| Compound | Case | Theory | Remark | Result |
|---|---|---|---|---|
| wurtzite AlN | pair made of a H interstitial and an Al vacancy, charge 0, spin 1, about Cs symmetry, nucleus: Al with 4 N at 1.87 to 1.89 Å, 1.89 Å from the atom with the most spin, mean of 2 alike | DD-PBE0 on HSE06 geometries | - | quadrupole coupling constant C_Q(²⁷Al) 3.74 MHz; net unpaired spin inside the atomic Voronoi polyhedron 0.004 electrons |
| α-Al2O3 | C dopant on an O site, charge 0, spin 1, about C2 symmetry, nucleus: Al with 5 O at 1.83 to 2.06 Å and 1 C at 2.09 Å, 2.09 Å from the atom with the most spin, mean of 2 alike | DD-PBE0 on HSE06 geometries | the sign means little, as η is near 1 | quadrupole coupling constant C_Q(²⁷Al) -3.87 MHz |